Calculated properties

Formula	Symmetry	Functional	Debye temperature from elastic wave velocities [K]
orthorhombic CaMg3F8	Immm	DFT-r2SCAN	520.9
rhombohedral PdCoNiRhO6	R3	PET-OMat-S (machine-learned potential)	548.2
CsRbAuP	Ama2	DFT-PBEsol	116.2
tetragonal Li2TlAsSe4	I-42m	DFT-PBEsol	177.8
WMo2Cr	P4mm	DFT-PBEsol	436.7
monoclinic Nb2W2Mo3	C2/m	DFT-PBEsol	404.6
orthorhombic RuCo2Cu2Al5	Amm2	SevenNet-l3i5 (machine-learned potential)	394.9
orthorhombic Rb3TaS2Se2	Fmm2	DFT-r2SCAN	134.3
Ta2CrFeRu2	C2/m	SevenNet-l3i5 (machine-learned potential)	276.8
monoclinic Al3PAs2	C2/m	DFT-PBEsol	406.5
rhombohedral Zn2In2O5	R3m	DFT-PBEsol	383.0
tetragonal Hg2Zn3S4Se	I-4m2	DFT-PBEsol	239.0